Simulation summary

When anatase TiO₂ (I4₁/amd) is calculated with GLLB-SC, the theoretical excess of the least direct gap over the band gap in GLLB-SC is 0.29 eV.

We ran GLLB-SC on triclinic GaZn₃AgS₅ (P1) and found that its theoretical excess of the least direct gap over the band gap in GLLB-SC is 0.00 eV.

We ran GLLB-SC on roquesite (InCuS₂) and found that its theoretical excess of the least direct gap over the band gap in GLLB-SC is 0.00 eV.

When rhombohedral GeAs₂Te₄ (R-3m) is calculated with GLLB-SC, the theoretical excess of the least direct gap over the band gap in GLLB-SC is 0.19 eV.

We ran GLLB-SC on monoclinic MoO₈N₂ (P2₁/c) and found that its theoretical excess of the least direct gap over the band gap in GLLB-SC is 0.00 eV.

We ran GLLB-SC on bromellite (BeO) and found that its theoretical excess of the least direct gap over the band gap in GLLB-SC is 0.00 eV.

When Sr3TeO6 (P21/c) is calculated with GLLB-SC, the theoretical excess of the least direct gap over the band gap in GLLB-SC is 0.15 eV.

We ran GLLB-SC on trigonal HfTeSe (P3m1) and found that its theoretical excess of the least direct gap over the band gap in GLLB-SC is 0.94 eV.